Compound  Symmetry  Method  Calculated bandgap [eV]
Ca2CoF7  Pnma, no. 62  DFT-HSE06  4.4